First-principles data

## interstitial H near the interface of SiO2 on relaxed Si0.25Ge0.75(001), 8.6 Å into the Si0.25Ge0.75 from interface 1, bonded to 1 Ge + 1 Si at charge +1, bonded to 1 Si at charge -1, Fermi level at the VBM of Si0.25Ge0.75, against H2 molecules
HISS results
remark: one site in one model; not checked against measurements
formation energy (charge +1): 1.01 eV
formation energy (charge 0): 1.82 eV
formation energy (charge -1): 2.10 eV

## β-Si3N4 (P63/m), B on Si's site next to C on N's site, on the N site with 3 Si neighbours at a mean 1.74 Å, net spin 1 μB at charge -1 and 0 μB at charge -2, in a metastable form at charge -1
HSE06 results
remark: the pair isn't bound at some charges; from an extrapolated curve; such barriers missed their lab check, and real ones can be far lower
classical capture barrier from the configuration-coordinate curves (hole capture at charge -2): 1.73 eV

## SiO2 on fully strained Si0.5Ge0.5(001) (a_∥ = a_Si), Si dangling bond (backed by two Si and one Ge, a model of the Pb1 centre) near the interface, 1.0 Å into the Si0.5Ge0.5 from interface 1, total charge -1, reaction: Si-H → bare Si + H in a nearby bond
HISS results
remark: one path at one site in one model; the bonds that change differ from those named; the same calculation in HSE06 missed its lab check
reverse barrier: 0.38 eV

## Ru2Al3 (I4/mmm), rhenium substitutional on aluminum (Re_Al), lowest-energy inequivalent site, rich limits bounded by the elemental phases or spontaneous vacancy formation, competing compounds not considered
PBEsol on r2SCAN geometries results
remark: not checked against measurements
solution energy (Ru-rich, Re from bulk Re): 0.61 eV
solution energy (Al-rich, Re from bulk Re): 1.73 eV

## bulk solid Fe(C11H16N)2, molecular crystal, P21212, Z = 2 (primitive cell)
rev-vdW-DF2 results
density: 1.337 g/cm³
shortest lattice constant: 6.726 Å
middle lattice constant: 10.248 Å
longest lattice constant: 13.710 Å
lowest optical phonon wavenumber at Γ: 27 cm-1

## tantalum disilicide (P6_222), vacancy-mediated migration of potassium, substitutional on the Si site, paired with V_Si
r²SCAN results
remark: this method missed its lab check
activation energy of diffusion at a fixed vacancy concentration: 0.46 eV

## O vacancy near the interface of SiO2 on the polar faces of 4H-SiC, 5.6 Å into the amorphous SiO2 from interface 2, the C face, (000-1), of 4H-SiC against SiO2, total charge 0, reaction: Si-Si + a free H atom → Si• + H-Si, or a bridge of H
HSE06 + transition-state theory with a kT/h prefactor results
remark: one path at one site in one model; not checked against measurements
log10 of the zero-point-corrected forward rate per second (at 125 °C): 10.6
log10 of the zero-point-corrected forward rate per second (at 400 °C): 11.8
log10 of the zero-point-corrected reverse rate per second (at 125 °C): 0.0
log10 of the zero-point-corrected reverse rate per second (at 400 °C): 5.5

## monoclinic gallium sesquioxide, aluminum substitutional on gallium neighboring a calcium substitutional on gallium (Al_Ga–Ca_Ga), charge +1, spin 1, on the Ga site with 6 O at a mean 2.00 Å and the Ga site with 6 O at a mean 2.00 Å, about C1 symmetry, nucleus: Al with 6 O at 1.88 to 1.96 Å, part of the defect, 5.24 Å from the atom with the most spin
r2SCAN on HSE06 geometries results
remark: the isotropic part lacks core polarization
isotropic ²⁷Al hyperfine coupling a: -7.83 MHz
axial ²⁷Al hyperfine coupling b (A∥ = a + 2b): 0.46 MHz

## otherwise H-terminated Si(110), band of the twist of BH2 bonded to two Ge (mixed with the wag of H bonded to B and Ge; one mode per cell) at the reacting site after the step B2H6(g) → BH3* + BH3(g) (at two bonded surface atoms (bare Ge and bare Ge)), in-plane cell area of 1.3 nm²
r2SCAN+rVV10 results
remark: the product may have lower forms
harmonic wavenumber: 948 cm-1
harmonic wavenumber with D in place of H: 686 cm-1

## OH on the W-ended clean WC(0001) slab, coverage 1.14 × 10¹⁴ cm⁻², molecular state
rev-vdW-DF2 results
remark: the same calculation in r2SCAN+rVV10 missed its lab check; at best metastable, as a reacted form is lower in r2SCAN+rVV10
adsorption energy (negative if bound): -4.82 eV

## zinc-blende gallium monophosphide (F-43m), nitrogen substitutional on phosphorus neighboring a gallium vacancy defect (N_P–v_Ga), charge -2, spin 1/2, about C1 symmetry, nucleus: P with 4 Ga at 2.36 to 2.41 Å, 3.96 Å from the atom with the most spin
DD-PBE0 on HSE06 geometries results
remark: the isotropic part lacks core polarization
isotropic ³¹P hyperfine coupling a: 34.8 MHz
axial ³¹P hyperfine coupling b (A∥ = a + 2b): 15.9 MHz

## subsurface oxygen occupying an interstitial position in Ru(10-11), O coverage of 1.5 atoms/nm², most favorable site at most 2.15 Å beneath the surface
rev-vdW-DF2 results
remark: this method missed its lab check on pure metals
absorption energy (O taken from gaseous H2O minus H2, negative if exothermic): 2.45 eV
energy relative to O on the surface: 3.13 eV

## the reaction Al(CH3CH(CH2)CH3)3* → Al(CH3CH(CH2)CH3)2* + CH3CH(CH2)CH3* on Al-terminated NiAl(100)
RPBE//rev-vdW-DF2 results
remark: the top lies below the separated reactants or products
energy of the transition state relative to the gas-phase reactant: 0.12 eV

## the reaction Al(CH3)3Cl* + ZrCpCl2* → Zr(CH3)CpCl2* + Al(CH3)2Cl* on Al-terminated D023-ZrAl3(110)
harmonic transition-state theory on optB88-vdW//rev-vdW-DF2 results
remark: the same calculation in rev-vdW-DF2 missed its lab check on barriers
log10 of the forward rate constant in s⁻¹ (200 °C, per site at unit coverages): 1.1
log10 of the forward rate constant in s⁻¹ (300 °C, per site at unit coverages): 3.0
log10 of the forward rate constant in s⁻¹ (400 °C, per site at unit coverages): 4.3
log10 of the backward rate constant in s⁻¹ (300 °C, per site at unit coverages): 3.7

## substitutional S at the N dangling-bond site (two Si back-bonds) close to the interface of Si2N2O and Si(001), 0.4 Å deep in a-Si2N2O, measured from interface 1
TASK results
remark: one site in one model; a metastable level in HSE06; the defect moves or rebonds away from this site; a nearby site is lower; a lower state of another sort isn't counted; includes a wider rearrangement of the stack; its depth differs with its charge; the same calculation in HSE06 missed its lab check
transition level above valence band of Si (+2/+1): 0.39 eV

## reaction TiCp2* + H* → Ti(Cp)* + CpH* on Si-terminated TiSi(210) (axes b < c < a)
harmonic transition-state theory on optB88-vdW//rev-vdW-DF2 results
remark: the same calculation in rev-vdW-DF2 missed its lab check on barriers; the surface itself rearranges; the path may rise further; a lower minimum lies just before the saddle; only an estimate, as no saddle converged
log10 of the forward rate constant in s⁻¹ (200 °C, per site at unit coverages): -3.2
log10 of the forward rate constant in s⁻¹ (300 °C, per site at unit coverages): -0.4
log10 of the forward rate constant in s⁻¹ (400 °C, per site at unit coverages): 1.6